Simulation summary

* product complex of the gas-phase ligand exchange Ti(CH3)2Cp2 + AlCl3 → Ti(CH3)Cp2Cl + Al(CH3)Cl2, 2S+1 = 1: ωB97X-D3(BJ) d(Al–C) for the bond formed by the reaction 1.94 Å, Mayer bond order (MBO) of the Al–C bond created during the reaction 1.10
* gas-phase ligand exchange Al(CH3CH(CH3)O)(CH3)2 + GeH4 → AlH(CH3CH(CH3)O)(CH3) + GeH3CH3: ωB97X-D3(BJ) Al–C bond distance (reacting bond, first reactant) 1.95 Å, Mayer bond index for the Al-C bond that reacts in the first reactant 1.08, q(Al) (Hirshfeld, reactant 1) 0.61 e, d(Ge–H) of the reacting bond in the second reactant 1.53 Å, second-reactant Mayer bond order for the Ge–H bond that undergoes reaction 0.96, Hirshfeld atomic charge q(Ge) in the second reactant 0.24 e
* transition state for the gas-phase ligand-exchange reaction Co(CH₂CHCH₂)(CO)₃ + AlI₃ → CoI(CO)₃ + Al(CH₂CHCH₂)I₂, spin multiplicity 1, reaction step 1/2: ωB97X-D3(BJ) d(Al–C) for the bond formed by the reaction 2.17 Å, Mayer bond order (MBO) of the Al–C bond created during the reaction 0.59